Relaxed structures from a DFT study of cyclo[CH2CH2CH2CH2CHCH] adsorbed on Mo/Si-terminated tetragonal MoSi2(110)

They can include metastable forms and reference structures, such as a clean host or a free molecule. Learned potentials proposed many of the starting structures, and made any amorphous part.

A slab (C6H10Mo28Si56), relaxed in rev-vdW-DF2 with the first 42 atoms held:
100
Lattice="12.0174 0 0 -6.0044 10.4182 0 0 0 25" pbc="T T F"
Si 10.746 0.245 6
Mo 8.155 0.744 6
Si 5.564 1.243 6
Si 3.021 1.733 6
Mo 0.43 2.232 6
Si 9.857 2.732 6
Si 7.314 3.222 6
Mo 4.723 3.721 6
Si 2.132 4.22 6
Si -0.411 4.71 6
Mo -3.002 5.209 6
Si 6.424 5.708 6
Si 3.881 6.198 6
Mo 1.29 6.697 6
Si -1.301 7.197 6
Si -3.844 7.686 6
Mo 5.583 8.186 6
Si 2.992 8.685 6
Si 0.449 9.175 6
Mo -2.142 9.674 6
Si -4.733 10.173 6
Mo 0 0 8.274
Si 9.426 0.499 8.274
Si 6.884 0.989 8.274
Mo 4.293 1.488 8.274
Si 1.702 1.988 8.274
Si -0.841 2.477 8.274
Mo 8.585 2.977 8.274
Si 5.994 3.476 8.274
Si 3.451 3.966 8.274
Mo 0.86 4.465 8.274
Si -1.731 4.964 8.274
Si 7.744 5.454 8.274
Mo 5.153 5.953 8.274
Si 2.562 6.452 8.274
Si 0.019 6.942 8.274
Mo -2.572 7.441 8.274
Si 6.854 7.941 8.274
Si 4.312 8.431 8.274
Mo 1.721 8.93 8.274
Si -0.871 9.429 8.274
Si -3.413 9.919 8.274
Mo 8.157 0.746 10.515
Mo 0.435 2.248 10.524
Mo 4.723 3.722 10.521
Mo -3.002 5.209 10.521
Mo 1.285 6.678 10.533
Mo 5.582 8.187 10.513
Mo -2.142 9.674 10.515
Si 10.745 0.245 10.564
Si 5.566 1.243 10.569
Si 3.025 1.733 10.562
Si 9.853 2.732 10.559
Si 7.31 3.222 10.573
Si 2.131 4.218 10.581
Si -0.41 4.709 10.578
Si 6.426 5.71 10.573
Si 3.885 6.199 10.563
Si -1.302 7.196 10.568
Si -3.844 7.687 10.569
Si 2.991 8.686 10.566
Si 0.45 9.176 10.568
Si -4.732 10.171 10.565
Mo 0.001 0.005 12.714
Mo 4.292 1.487 12.717
Mo 8.589 2.974 12.715
Mo 5.149 5.964 12.72
Mo -2.572 7.442 12.721
Mo 1.722 8.929 12.719
Si 9.399 0.497 12.827
Si 6.914 0.994 12.823
Si 1.69 1.965 12.796
Si -0.838 2.462 12.784
Si 5.961 3.488 12.842
Si 3.469 3.968 12.827
Mo 0.861 4.443 12.846
Si -1.749 4.961 12.822
Si 7.772 5.444 12.837
Si 2.56 6.477 12.801
Si 0.039 6.965 12.82
Si 6.829 7.94 12.819
Si 4.341 8.438 12.823
Si -0.898 9.434 12.827
Si -3.388 9.915 12.827
H 2.6 2.496 15.239
H -1.61 3.247 15.345
C 1.551 4.421 15.312
C 0.162 4.52 15.3
H 2.113 5.358 15.275
H -0.263 5.528 15.258
H 0.17 1.561 15.51
C 2.261 3.251 15.974
C -0.724 3.489 15.964
C 0.011 2.216 16.388
H 3.185 3.625 16.444
H -1.14 3.98 16.866
C 1.366 2.555 17.006
H -0.616 1.648 17.093
H 1.865 1.645 17.375
H 1.218 3.218 17.878

A slab (C6H10Mo28Si56), relaxed in rev-vdW-DF2 with the first 42 atoms held:
100
Lattice="12.0174 0 0 -6.0044 10.4182 0 0 0 25" pbc="T T F"
Si 10.746 0.245 6
Mo 8.155 0.744 6
Si 5.564 1.243 6
Si 3.021 1.733 6
Mo 0.43 2.232 6
Si 9.857 2.732 6
Si 7.314 3.222 6
Mo 4.723 3.721 6
Si 2.132 4.22 6
Si -0.411 4.71 6
Mo -3.002 5.209 6
Si 6.424 5.708 6
Si 3.881 6.198 6
Mo 1.29 6.697 6
Si -1.301 7.197 6
Si -3.844 7.686 6
Mo 5.583 8.186 6
Si 2.992 8.685 6
Si 0.449 9.175 6
Mo -2.142 9.674 6
Si -4.733 10.173 6
Mo 0 0 8.274
Si 9.426 0.499 8.274
Si 6.884 0.989 8.274
Mo 4.293 1.488 8.274
Si 1.702 1.988 8.274
Si -0.841 2.477 8.274
Mo 8.585 2.977 8.274
Si 5.994 3.476 8.274
Si 3.451 3.966 8.274
Mo 0.86 4.465 8.274
Si -1.731 4.964 8.274
Si 7.744 5.454 8.274
Mo 5.153 5.953 8.274
Si 2.562 6.452 8.274
Si 0.019 6.942 8.274
Mo -2.572 7.441 8.274
Si 6.854 7.941 8.274
Si 4.312 8.431 8.274
Mo 1.721 8.93 8.274
Si -0.871 9.429 8.274
Si -3.413 9.919 8.274
Mo 8.153 0.735 10.505
Mo 0.424 2.232 10.52
Mo 4.716 3.714 10.504
Si -0.397 4.711 10.546
Si 6.409 5.707 10.545
Mo 1.296 6.704 10.504
Mo 5.588 8.186 10.52
Mo -2.141 9.683 10.505
Si 10.747 0.244 10.565
Si 5.565 1.24 10.56
Si 3.013 1.731 10.56
Si 9.854 2.721 10.593
Si 7.306 3.202 10.574
Si 2.14 4.217 10.556
Mo -3.003 5.209 10.631
Si 3.871 6.201 10.556
Si -1.294 7.216 10.574
Si -3.842 7.697 10.593
Si 2.999 8.687 10.56
Si 0.447 9.178 10.56
Si -4.735 10.174 10.566
Mo 12.016 0 12.724
Mo 4.28 1.48 12.704
Mo 0.89 4.471 12.693
Mo 5.121 5.947 12.693
Mo 1.731 8.937 12.704
Si 9.409 0.505 12.799
Si 6.893 0.976 12.809
Si 1.67 1.996 12.821
Mo 8.553 2.912 12.754
Si 5.92 3.455 12.796
Si 3.464 3.954 12.819
Si -1.581 4.999 12.85
Si 7.592 5.419 12.846
Si 2.547 6.465 12.82
Si 0.09 6.963 12.796
Mo -2.541 7.506 12.754
Si 4.341 8.421 12.821
Si -0.881 9.442 12.809
Si -3.397 9.912 12.799
Si -0.823 2.489 12.861
Si 6.834 7.929 12.861
C 8.341 4.855 14.543
C -2.334 5.564 14.545
H 8.58 3.716 14.634
H -2.573 6.703 14.634
H -1.206 4.231 15.802
H 6.578 4.53 15.785
C 7.508 5.123 15.799
C -1.508 5.296 15.806
H -0.579 5.891 15.798
H 7.208 6.189 15.794
H 8.549 3.738 17.096
C 8.341 4.823 17.054
C -2.348 5.593 17.058
H -2.557 6.678 17.1
H 7.759 5.068 17.956
H -1.771 5.346 17.962

A slab (C6H10Mo28Si56), relaxed in rev-vdW-DF2 with the first 42 atoms held:
100
Lattice="12.0174 0 0 -6.0044 10.4182 0 0 0 25" pbc="T T F"
Si 10.746 0.245 6
Mo 8.155 0.744 6
Si 5.564 1.243 6
Si 3.021 1.733 6
Mo 0.43 2.232 6
Si 9.857 2.732 6
Si 7.314 3.222 6
Mo 4.723 3.721 6
Si 2.132 4.22 6
Si -0.411 4.71 6
Mo -3.002 5.209 6
Si 6.424 5.708 6
Si 3.881 6.198 6
Mo 1.29 6.697 6
Si -1.301 7.197 6
Si -3.844 7.686 6
Mo 5.583 8.186 6
Si 2.992 8.685 6
Si 0.449 9.175 6
Mo -2.142 9.674 6
Si -4.733 10.173 6
Mo 0 0 8.274
Si 9.426 0.499 8.274
Si 6.884 0.989 8.274
Mo 4.293 1.488 8.274
Si 1.702 1.988 8.274
Si -0.841 2.477 8.274
Mo 8.585 2.977 8.274
Si 5.994 3.476 8.274
Si 3.451 3.966 8.274
Mo 0.86 4.465 8.274
Si -1.731 4.964 8.274
Si 7.744 5.454 8.274
Mo 5.153 5.953 8.274
Si 2.562 6.452 8.274
Si 0.019 6.942 8.274
Mo -2.572 7.441 8.274
Si 6.854 7.941 8.274
Si 4.312 8.431 8.274
Mo 1.721 8.93 8.274
Si -0.871 9.429 8.274
Si -3.413 9.919 8.274
Mo 8.155 0.745 10.513
Mo 0.432 2.235 10.515
Mo 4.727 3.736 10.524
Mo -3.002 5.21 10.521
Mo 1.29 6.698 10.522
Mo 5.579 8.167 10.533
Mo -2.143 9.674 10.514
Si 10.747 0.247 10.567
Si 5.565 1.241 10.564
Si 3.02 1.732 10.565
Si 9.859 2.732 10.568
Si 7.317 3.221 10.56
Si 2.129 4.221 10.561
Si -0.414 4.711 10.573
Si 6.423 5.709 10.578
Si 3.881 6.195 10.581
Si -1.299 7.198 10.573
Si -3.842 7.687 10.566
Si 2.989 8.685 10.565
Si 0.448 9.175 10.569
Si -4.734 10.174 10.567
Mo -0.001 0.001 12.719
Mo 4.296 1.49 12.713
Mo 8.584 2.977 12.716
Mo 0.865 4.462 12.717
Mo -2.577 7.449 12.721
Mo 1.722 8.935 12.72
Si 9.399 0.507 12.823
Si 6.909 0.988 12.825
Si 1.673 1.985 12.829
Si -0.813 2.486 12.823
Si 5.982 3.459 12.792
Si 3.457 3.943 12.792
Si -1.761 4.975 12.838
Si 7.759 5.452 12.822
Mo 5.146 5.934 12.845
Si 2.546 6.454 12.828
Si 0.051 6.934 12.84
Si 6.844 7.966 12.812
Si 4.327 8.457 12.808
Si -0.897 9.423 12.819
Si -3.384 9.924 12.826
H 2.853 4.685 15.241
C 5.83 5.783 15.307
C 4.486 6.147 15.313
H 6.564 6.594 15.266
H 4.264 7.216 15.267
H 7.077 3.993 15.355
H 4.839 2.995 15.514
C 6.322 4.516 15.972
C 3.427 5.282 15.976
C 5.205 3.559 16.393
H 2.68 5.944 16.446
H 6.875 4.841 16.876
C 4.037 4.328 17.009
H 5.606 2.814 17.098
H 3.263 3.635 17.375
H 4.394 4.904 17.882

A slab (C6H10Mo28Si56), relaxed in rev-vdW-DF2 with the first 42 atoms held:
100
Lattice="12.0174 0 0 -6.0044 10.4182 0 0 0 25" pbc="T T F"
Si 10.746 0.245 6
Mo 8.155 0.744 6
Si 5.564 1.243 6
Si 3.021 1.733 6
Mo 0.43 2.232 6
Si 9.857 2.732 6
Si 7.314 3.222 6
Mo 4.723 3.721 6
Si 2.132 4.22 6
Si -0.411 4.71 6
Mo -3.002 5.209 6
Si 6.424 5.708 6
Si 3.881 6.198 6
Mo 1.29 6.697 6
Si -1.301 7.197 6
Si -3.844 7.686 6
Mo 5.583 8.186 6
Si 2.992 8.685 6
Si 0.449 9.175 6
Mo -2.142 9.674 6
Si -4.733 10.173 6
Mo 0 0 8.274
Si 9.426 0.499 8.274
Si 6.884 0.989 8.274
Mo 4.293 1.488 8.274
Si 1.702 1.988 8.274
Si -0.841 2.477 8.274
Mo 8.585 2.977 8.274
Si 5.994 3.476 8.274
Si 3.451 3.966 8.274
Mo 0.86 4.465 8.274
Si -1.731 4.964 8.274
Si 7.744 5.454 8.274
Mo 5.153 5.953 8.274
Si 2.562 6.452 8.274
Si 0.019 6.942 8.274
Mo -2.572 7.441 8.274
Si 6.854 7.941 8.274
Si 4.312 8.431 8.274
Mo 1.721 8.93 8.274
Si -0.871 9.429 8.274
Si -3.413 9.919 8.274
Mo 0.427 2.23 10.514
Mo 4.717 3.726 10.502
Mo -3.003 5.225 10.504
Mo 1.285 6.685 10.506
Mo 5.585 8.181 10.506
Mo -2.139 9.675 10.51
Si 10.756 0.242 10.569
Mo 8.159 0.744 10.644
Si 5.564 1.251 10.567
Si 3.015 1.735 10.562
Si 9.859 2.742 10.588
Si 7.313 3.24 10.571
Si 2.128 4.213 10.56
Si -0.419 4.707 10.555
Si 6.427 5.711 10.562
Si 3.875 6.196 10.557
Si -1.296 7.199 10.561
Si -3.841 7.692 10.562
Si 2.989 8.667 10.569
Si 0.441 9.167 10.576
Si -4.72 10.169 10.556
Mo 4.283 1.512 12.702
Mo 8.575 3.07 12.739
Mo 0.846 4.442 12.706
Mo 5.146 5.96 12.709
Mo -2.564 7.452 12.713
Mo 1.7 8.825 12.725
Mo -5.96 10.395 12.701
Si 1.677 1.975 12.822
Si -0.834 2.453 12.836
Si 5.94 3.501 12.779
Si 3.458 3.973 12.807
Si -1.748 4.968 12.8
Si 7.765 5.479 12.812
Si 2.536 6.406 12.801
Si 0.027 6.909 12.802
Si 6.841 7.926 12.806
Si 4.348 8.414 12.787
Si -0.888 9.44 12.826
Si -3.371 9.93 12.822
Si 6.816 1 12.938
Si 9.558 0.421 12.957
C 7.737 1.486 14.62
H 8.234 2.54 14.609
H 1.741 8.988 14.749
C 8.894 0.507 14.787
H 9.685 0.949 15.429
C 2.455 9.595 15.399
H 5.904 2.2 15.564
H 3.325 8.941 15.572
H -0.252 10.143 15.678
C 6.803 1.617 15.837
C 6.409 0.248 16.398
H 7.324 2.193 16.626
C 1.632 9.797 16.678
H 1.331 8.823 17.095
H 5.818 0.384 17.317
H 2.279 10.288 17.429

A slab (C6H10Mo28Si56), relaxed in rev-vdW-DF2 with the first 42 atoms held:
100
Lattice="12.0174 0 0 -6.0044 10.4182 0 0 0 25" pbc="T T F"
Si 10.746 0.245 6
Mo 8.155 0.744 6
Si 5.564 1.243 6
Si 3.021 1.733 6
Mo 0.43 2.232 6
Si 9.857 2.732 6
Si 7.314 3.222 6
Mo 4.723 3.721 6
Si 2.132 4.22 6
Si -0.411 4.71 6
Mo -3.002 5.209 6
Si 6.424 5.708 6
Si 3.881 6.198 6
Mo 1.29 6.697 6
Si -1.301 7.197 6
Si -3.844 7.686 6
Mo 5.583 8.186 6
Si 2.992 8.685 6
Si 0.449 9.175 6
Mo -2.142 9.674 6
Si -4.733 10.173 6
Mo 0 0 8.274
Si 9.426 0.499 8.274
Si 6.884 0.989 8.274
Mo 4.293 1.488 8.274
Si 1.702 1.988 8.274
Si -0.841 2.477 8.274
Mo 8.585 2.977 8.274
Si 5.994 3.476 8.274
Si 3.451 3.966 8.274
Mo 0.86 4.465 8.274
Si -1.731 4.964 8.274
Si 7.744 5.454 8.274
Mo 5.153 5.953 8.274
Si 2.562 6.452 8.274
Si 0.019 6.942 8.274
Mo -2.572 7.441 8.274
Si 6.854 7.941 8.274
Si 4.312 8.431 8.274
Mo 1.721 8.93 8.274
Si -0.871 9.429 8.274
Si -3.413 9.919 8.274
Mo 8.158 0.746 10.514
Mo 4.719 3.719 10.51
Mo -3.005 5.213 10.506
Mo 1.295 6.71 10.506
Mo 5.583 8.169 10.504
Mo -2.136 9.668 10.502
Si 10.743 0.234 10.588
Si 5.57 1.241 10.562
Si 3.021 1.725 10.567
Mo 0.426 2.232 10.645
Si 9.846 2.735 10.569
Si 7.301 3.225 10.556
Si 2.139 4.227 10.577
Si -0.409 4.727 10.57
Si 6.422 5.702 10.562
Si 3.877 6.196 10.56
Si -1.295 7.199 10.557
Si -3.846 7.684 10.562
Si 2.999 8.687 10.556
Si 0.453 9.181 10.559
Si -4.732 10.154 10.571
Mo 4.302 1.464 12.702
Mo 8.541 2.999 12.702
Mo 0.88 4.569 12.726
Mo 5.144 5.942 12.712
Mo -2.566 7.435 12.709
Mo 1.734 8.952 12.706
Mo 6.023 10.324 12.739
Si 9.419 0.523 12.836
Si 6.908 1.001 12.822
Si 5.952 3.465 12.823
Si 3.468 3.954 12.825
Si -1.767 4.981 12.788
Si 7.757 5.468 12.806
Si 2.553 6.485 12.802
Si 0.044 6.988 12.8
Si 6.833 7.915 12.812
Si 4.329 8.427 12.8
Si -0.877 9.421 12.807
Si -3.359 9.893 12.778
Si 1.769 1.976 12.937
Si -0.973 2.555 12.959
H 0.356 0.432 14.608
C 0.851 1.488 14.618
C -0.308 2.464 14.789
H 0.83 4.408 14.755
H -1.098 2.018 15.431
C 0.124 3.793 15.406
H 2.687 0.774 15.555
H -0.748 4.443 15.585
H 2.834 3.253 15.67
C 1.789 1.357 15.832
C 2.183 2.726 16.393
H 1.272 0.78 16.623
C 0.953 3.589 16.68
H 1.252 4.564 17.099
H 2.78 2.591 17.309
H 0.313 3.093 17.432
